compound	space group	experiment	theory	remark	ρ [g/cm³]
Hf$_4$TiN$_4$	I4/m, No. 87	-	r²SCAN	-	12.1
RhPdZnGa	F$\bar{4}$3m, No. 216	-	r²SCAN	elastically unstable	10.4
BaFe(AsO4)2	C2/m	-	r2SCAN+U	-	4.60
CeI2F	P63/mmc, No. 194	-	r2SCAN+rVV10	-	5.62
Ag3Zr3S8	R-3m	-	r²SCAN	elastically unstable	4.54
Cu$_2$Co$_3$Mn$_3$O$_{16}$	Cm, No. 8	-	r2SCAN+U	-	4.97
Ti$_2$Fe$_2$RhIrGa$_2$	P$\bar{4}$m2, No. 115	-	r²SCAN	-	10.1
Sb$_3$AsSe$_6$	P2$_1$/m, No. 11	-	r2SCAN+rVV10	elastically unstable	5.44
La2Au3ZnIn4	P-4m2	-	r²SCAN	-	9.69
SrPdGeO$_5$	C2/c, No. 15	-	r²SCAN	-	5.63
La$_5$Mg$_4$In$_4$	I4/m, No. 87	-	r²SCAN	elastically unstable	5.35
Ba$_2$RhF$_8$	C2/m, No. 12	-	r²SCAN	-	4.46
CuCo$_2$O$_4$	I4$_1$/amd, No. 141	-	r2SCAN+U	-	6.34
Ga$_2$V$_4$O$_9$	C2/c, No. 15	-	r2SCAN+U	-	5.38
CaScAsO	Pmma, No. 51	-	r²SCAN	elastically unstable	3.54
KWO$_2$F$_3$	Imma, No. 74	-	r²SCAN	-	4.56
Ag2Zn7Al2	C2/m	-	r²SCAN	-	6.97
BaSrCaWO$_6$	P$\bar{1}$, No. 2	-	r²SCAN	-	6.29
La$_6$CoRhIn$_2$	P$\bar{1}$, No. 2	-	r²SCAN	-	6.45
In2Sn3Bi2	Pnnm	-	r2SCAN+rVV10	elastically unstable	8.33
NiPt$_8$	I4/mmm, No. 139	-	r²SCAN	-	20
Li17Ag3Sn6	P31m	-	r²SCAN	-	4.02
URu2Zn20	Fd-3m, No. 227	-	r²SCAN	-	8.27
Ba2MnAu3Sb4	P-4m2	-	r2SCAN+rVV10	-	8.87
GeTeSe	C2/m, No. 12	GeTeSe (α): density 5.6 g/cm³	r2SCAN+rVV10	elastically unstable	5.33
Ba2SrCo2O6	R-3m	-	r2SCAN+U	-	4.84
A-type Sm$_2$O$_3$	-	Sm2O3 (phase not stated): density 7.43 g/cm³ (approximate)	r²SCAN	4f levels left out	7.89
Ti2NbPtN	P4/mmm	-	r²SCAN	-	9.39
SrGa$_3$Al$_9$O$_{19}$	P6$_3$/mmc, No. 194	-	r²SCAN	-	4.63
Sr$_8$MgPt$_2$	C2/m, No. 12	-	r²SCAN	elastically unstable	4.31
In$_3$SbSe$_6$	P2$_1$/m, No. 11	-	r2SCAN+rVV10	-	6.05
C12H23N2P	Cmc21	-	r2SCAN+rVV10	-	1.14